DFT results

Within DFT-r2SCAN, NiPd3Cu4 (P4/mmm) (remark: metallic, and in good metals electrons carry most of the heat) is found to have a bulk over shear modulus of 3.27, a longitudinal sound speed of 4.89 km/s, a transverse sound speed of 2.28 km/s, a mean sound speed of 2.57 km/s, a Debye temperature of 328 K and a minimum lattice thermal conductivity of 0.97 W/(m K).
Within DFT-r2SCAN, orthorhombic ZrTaNi (No. 69) is found to have a mean Bader basin volume (Zr) of 15.2 Å³, a mean Bader basin volume (Ta) of 19.2 Å³ and a mean Bader basin volume (Ni) of 15.6 Å³.
Within r2SCAN+rVV10, triclinic C₁₅H₁₀BF₂NO (No. 2) is found to have an energy above hull of 175 meV/atom, a cohesive energy of 5.53 eV/atom and a density of 1.64 g/cm³.
orthorhombic ZrTiFe (No. 74) was studied in DFT-r2SCAN, where its electrons per atom (filled shells, Zr 4d) equals 3.2, its band centre from the Fermi level (filled shells, Zr 4d) equals -1.54 eV, its electrons per atom (filled shells, Ti 3d) equals 2.9, its band centre from the Fermi level (filled shells, Ti 3d) equals -1.40 eV, its electrons per atom (filled shells, Fe 3d) equals 6.8 and its band centre from the Fermi level (filled shells, Fe 3d) equals -2.19 eV.
tetragonal EuMg₂H₆ (No. 123) was studied in DFT-r2SCAN, where its nearest neighbours (Mg–H) equals 1.80 Å and its nearest neighbours (Eu–H) equals 2.49 Å.
Within DFT-r2SCAN, tetragonal LaMg₂Cu₂ (No. 139) is found to have a quadrupole coupling size (Mg) of 4.12 MHz, a highest NQR line (Mg) of 1.24 MHz, a field gradient Vzz (Cu) of -4.29 ×10²¹ V/m², a field gradient's asymmetry (Cu) of 0.00, a quadrupole coupling size (Cu) of 22.8 MHz and a highest NQR line (Cu) of 11.4 MHz.
Tl3OBr (P63/mmc) was studied in r2SCAN+rVV10, where its calculated band gap equals 1.51 eV.
Within DFT-r2SCAN, tetragonal ordered Zr₁.₅Ti₀.₅Cu (No. 99) is found to have a reflectance (450 nm) of 65 %, a reflectance (550 nm) of 59 %, a reflectance (633 nm) of 58 % and a reflectance (650 nm) of 59 %.
Within DFT-r2SCAN, Zn3PBr2Cl (Pm) is found to have a r2SCAN gap without the coupling of 2.27 eV.
MoIr2 (Pnma) was studied in DFT-r2SCAN, where its unscreened plasma energy of free electrons equals 3.91 eV, its least unscreened plasma energy over polarisations equals 3.54 eV, its lowest plasmon equals 12.81 eV, its sunlight absorbed by an opaque piece equals 36 %, its daylight through a 10 nm film equals 9 % and its width of hyperbolic range equals 0.00 eV.
Within r2SCAN+rVV10 shifted to the HSE06 gap, monoclinic K₂AmCl₆ (No. 14) is found to have a refractive index at long wavelengths of 1.81, an electronic permittivity of 3.29, a refractive index at 589 nm of 1.95, a birefringence at long wavelengths of 0.048, a birefringence at 589 nm of 0.401 and an onset of direct absorption at 1 per μm of 1.92 eV.
orthorhombic Hf₂CuB₂ (No. 65) was studied in DFT-r2SCAN, where its plasma frequency equals 4.48 eV, its rms Fermi velocity equals 5.28 ×10⁵ m/s, its resistivity times mean free path equals 13.6 ×10⁻¹⁶ Ω m², its lowest plasma frequency equals 4.11 eV, its highest plasma frequency equals 5.10 eV and its resistivity times mean free path along best axis equals 10.6 ×10⁻¹⁶ Ω m².